Calculated properties

## Co3Ni [R-3m], +3% biaxial strain in the (0001) plane, other dimensions held
DFT-PBEsol results
average nearest-neighbor distance ⟨d_NN⟩: 2.471 Å
minimum distance from Co to its nearest neighbors: 2.465 Å
maximum first-shell Co–neighbour separation r_max: 2.521 Å

## NaNbO6W [P-421m], +1% biaxial strain in the (001) plane, other dimensions held
DFT-HSE06 results
average nearest-neighbor distance ⟨d_NN⟩: 1.913 Å
minimum distance from Nb to its nearest neighbors: 1.890 Å
maximum first-shell Nb–neighbour separation r_max: 2.061 Å

## HfGeO4 (hafnium germanate) [Pc], on the lattice of HfZrO4
DFT-PBEsol results
average nearest-neighbor distance ⟨d_NN⟩: 1.922 Å
mean Ge-site bond distance (CN = 7): 2.137 Å

## Au3Hf5 [P4/mmm], +4.5% shear strain between [110] and [001]
DFT-r2SCAN results
average nearest-neighbor distance ⟨d_NN⟩: 2.872 Å
minimum distance from Hf to its nearest neighbors: 2.860 Å
maximum first-shell Hf–neighbour separation r_max: 3.232 Å